DFT results

NiIrCo (P3m1) | DFT (PBE) (remark: doubtful: it includes the strain energy of another functional's geometry) | formation energy per atom 0.1 eV/atom
IrV2NbO8 (C2/m) | vdW-DF-C09 | formation energy per atom -2.4 eV/atom
BaSrHf2O6 (P4/mmm) | MS2 (remark: doubtful: it includes the strain energy of another functional's geometry) | formation energy per atom -3.6 eV/atom
CsRbAgSbCl6 (F-43m) | MACE-MPA-0 (machine-learned potential) | formation energy per atom -1.4 eV/atom
CoNi3Si4 (Pm) | DFT (PBEsol) | formation energy per atom -0.6 eV/atom
Ti4AlN5 (R-3m) | SevenNet-l3i5 (machine-learned potential) | formation energy per atom -1.7 eV/atom
HgCdC2O6 (R-3) | MACE-MPA-0 (machine-learned potential) | formation energy per atom -1.3 eV/atom
Mg4PbSiO8 (F-43m) | optB88-vdW | formation energy per atom -2.6 eV/atom
Zn3Pb2SiCl18, two-dimensional (2D) nanosheet | r2SCAN meta-GGA | formation energy per atom -1.1 eV/atom
MnCo6 (Cmcm) | MS2 (remark: doubtful: it includes the strain energy of another functional's geometry) | formation energy per atom 0.2 eV/atom
Fe4Co3Pd (P4/mmm) | DFT (PBE) | formation energy per atom 0.0 eV/atom
Al8P2N3Sb3 (P3m1) | MACE-MPA-0 (machine-learned potential) | formation energy per atom -0.4 eV/atom
IrPtSi2 (Pmm2) | rSCAN | formation energy per atom -0.5 eV/atom
In2GaAs3 (Cc) | PET-OMat-S (machine-learned potential) | formation energy per atom -0.3 eV/atom
SnGeSi4N8 (Pm) | DFT (PBE) | formation energy per atom -0.6 eV/atom
HfGeO4 (P-4m2) | SevenNet-l3i5 (machine-learned potential) | formation energy per atom -2.3 eV/atom